Calculated properties

thermal ALD of MoSi2 on Mo/Si-terminated tetragonal MoSi2(110) from MoO2Br2, then SiH3CH3 (doses: 10 Pa for 2 s then 100 Pa for 10 s, with 5 s purges) was studied in a mean-field microkinetic model on RPBE//rev-vdW-DF2 (worse than guessing on published processes) (remark: this model missed its lab check; saturation is unsure, as dense layers rebuild the surface; no growth of MoSi2, with solid SiO2 favoured; that may be false, as this functional puts deposition too far uphill), where its net Mo atom uptake per ALD cycle at 100 °C equals 0.00 atoms/nm² and its net Si atom uptake per ALD cycle at 100 °C equals 0.00 atoms/nm². Within a mean-field microkinetic model on r2SCAN+rVV10//rev-vdW-DF2 (worse than guessing on published processes), thermal ALD, film: Mo5Si3, starting surface: Mo5Si3(110), Si-terminated, pulse sequence: MoF5, SiH4, H2 (doses: 10 Pa for 2 s then 100 Pa for 10 s then 100 Pa for 10 s, with 5 s purges) (remark: this model missed its lab check; growth from the precursor alone may be false; some by-products' volatility is assumed; saturation is unsure, as dense layers rebuild the surface; self-limited growth, off the film's composition; the amount may depend on the film's assumed reach; growth that counts as self-limited may still rise with the dose) is found to have a net Mo atom uptake per ALD cycle at 300 °C of 1.9 atoms/nm², a net Si atom uptake per ALD cycle at 300 °C of 3.8 atoms/nm², a net Mo atom uptake per ALD cycle at 400 °C of 1.9 atoms/nm² and a net Si atom uptake per ALD cycle at 400 °C of 3.8 atoms/nm².